First-principles data

Within rev-vdW-DF2, CH<sub>3</sub>CO(ads) → CH<sub>3</sub>(ads) + CO(ads) on Ru(10-15) (remark: this method missed its lab check) is found to have an activation barrier from the adsorbed reactant of 0.73 eV.
Within r²SCAN+rVV10, Au/NiSi(010) (single adatom, clean surface, Pnma setting with b shortest) (adsorbate–surface reactions permitted) (remark: this method missed its lab check; it reacts with the surface, and a lower structure may well be missing; the thin slab distorts; the surface is metastable, as it has a lower form) is found to have a binding energy against the free atom (positive if bound) of 4.08 eV.
Within rev-vdW-DF2, the sublimation 1/2 Al2(C9H10NO)2(Me)4(s) → AlC11H16NO(g) (C9H10NO has SMILES [O-]C1CCCc2cccnc21) (molecular crystal, space group C2, 1 formula unit per primitive cell, an ordered model of a disordered crystal) (remark: this method missed its lab check on differences between like compounds; this functional's sublimation energies depend on the pseudopotentials) is found to have a static sublimation energy (no vibrations) of 157.2 kJ/mol and a sublimation enthalpy at 298 K (estimated as the static energy minus 2RT) of 152.2 kJ/mol.
Within ωB97M-V//ωB97X-D3(BJ), the gas-phase dissociative electron attachment e⁻ + RuEt(CO) → Ru(CO) + C2H5⁻ (remark: not checked against measurements) is found to have a thermochemical threshold energy at 0 K of 2.66 eV.
Within ωB97M-V//ωB97X-D3(BJ), the NI + O channel of gas-phase NOI dissociation (remark: not checked against measurements) is found to have a bond dissociation energy at 0 K of 5.43 eV.
Y substituting for Ga at the (110) antiphase boundary in gallium antimonide (F-43m) (q = 0, with respect to the same defect in the bulk) was studied in HSE06 on r²SCAN geometries (VASP) (remark: not checked against measurements), where its site energy (1.0 Å from the fault's middle, beside 1 Ga and 3 Sb) equals 0.612 eV and its site energy (3.3 Å from the fault's middle, beside 4 Sb) equals -0.054 eV.
MoF6 adsorbed on a-TiO<sub>2</sub> with a surface OH coverage of 4.1 per nm² (simulation cell cross-section 1.46 nm²) was studied in transition-state theory on HSE06-D3(BJ)//r²SCAN+rVV10 (remark: not checked against measurements; one patch of a glass that a learned potential made), where its Arrhenius activation energy of molecular desorption (250 °C) equals 0.74 eV, its log10 of the rate constant of molecular desorption in s⁻¹ (150 °C) equals 9.4, its log10 of the rate constant of molecular desorption in s⁻¹ (250 °C) equals 11.1, its log10 of the rate constant of molecular desorption in s⁻¹ (350 °C) equals 12.2 and its log10 of the rate constant of molecular desorption in s⁻¹ (450 °C) equals 13.0.
Within optB86b-vdW on r²SCAN geometries, dissolved Ru in ZrB2 (P6/mmm) (rich limits set by the pure elements or spontaneous vacancies, ignoring other compounds) (remark: the same calculation in r2SCAN missed its lab check; may not be converged with the cell's size; this route is in doubt) is found to have an equilibrium activation energy of diffusion by Zr vacancies, from its most stable site (Zr-rich) of 10.13 eV and an equilibrium activation energy of diffusion by Zr vacancies, from its most stable site (B-rich) of 6.68 eV.
Within r²SCAN+rVV10//rev-vdW-DF2, the reaction NH3* + Cl* → NH2* + HCl* on Si-terminated ZrSi2(021) (axes c < a < b) (remark: not checked against measurements) is found to have a reaction energy (each species adsorbed separately) of 0.96 eV.
Within r²SCAN+rVV10, the reaction O-AlCl2* + H2O + H2O → O-AlCl(OH)* + HCl + H2O (co-reactant's ligand exchange; following O-H* + AlCl3 → O-AlCl2* + HCl; the grafted Al is bonded to one O and one OH of the surface) on hydroxylated α-cristobalite SiO<sub>2</sub>(101) with 4.9 single silanols per nm² (periodic surface cell, 1.63 nm²) (remark: the saddle covers only part of the step) is found to have a lower bound on the transition state's imaginary frequency of 51 cm-1.
Within LAK on r²SCAN geometries, an In atom (bonded to 5 O at 2.01 to 2.48 Å) in amorphous InGaZnO<sub>4</sub> (quenched structure 4, no defects) (remark: such values missed their lab check, which had only other elements; a learned potential made the glass) is found to have a quadrupole coupling C_Q of ¹¹⁵In of 249 MHz.
Within r²SCAN, C14 TaCr<sub>2</sub> (relaxed using the r2SCAN functional) is found to have a product ρλ of resistivity and mean free path (constant mean free path, along a) of 15.5 ×10⁻¹⁶ Ω m², a product ρλ of resistivity and mean free path (constant mean free path, along c) of 10.5 ×10⁻¹⁶ Ω m² and a product ρλ of resistivity and mean free path (constant mean free path, from the conductivity's mean over directions) of 13.3 ×10⁻¹⁶ Ω m².
Within r²SCAN, diffusion of the interstitial C along the coincidence interface of Al3Sc(111) with Ti-terminated TiN(111) (1:4 heterointerface supercell, azimuthal angle 0°, misfit strain of -3.4% and -3.4% accommodated in TiN) (remark: this method missed its lab check; an idealized interface) is found to have a segregation energy from the same defect in bulk Al3Sc (negative if bound) of -0.68 eV.
Within r²SCAN, an O atom (bonded to 3 In and 1 Zn; 3.52 Å from the defect) at interstitial H (charge +1; as a hydroxyl; nearest metals Zn at 2.4 Å, In at 2.5 Å, Zn at 2.6 Å, In at 2.7 Å and Zn at 2.7 Å) in In-Zn-O in the amorphous phase (In:Zn at. ratio 1:1) (remark: such values missed their lab check; a learned potential made the glass; includes a lasting rearrangement of the glass) is found to have a quadrupole coupling C_Q of ¹⁷O of -1.66 MHz and a field-gradient asymmetry η of 0.83.
Within PBEsol, ZnO (wurtzite), Mg content 33.3% of cation sites ((0001) film, +2% biaxial strain, one Zn<sub>32</sub>Mg<sub>16</sub>O<sub>48</sub> SQS) (remark: not checked against measurements) is found to have an electromechanical coupling kt² of 20.4 %.
Within PBEsol, interstitial O at the Σ9 (221)[1-10] symmetric tilt grain boundary in fluorite CoSi2 (solute coverage of one atom per 1.27 nm²) (remark: not checked against measurements) is found to have a segregation energy from an interstitial site in bulk CoSi2 (negative if bound) (most stable site) of -1.23 eV.